a Si vacancy with N in place of C beside it near the interface of SiO2 on the polar faces of 4H-SiC, 3.2 Å into the 4H-SiC from interface 1, the Si face, (0001), of 4H-SiC against SiO2 / HISS (remark: one site in one model; a broken-symmetry spin state; the same calculation in HSE06 missed its lab check) / trap energy ET − EV for the 0/-1 transition, with EV of 4H-SiC 1.83 eV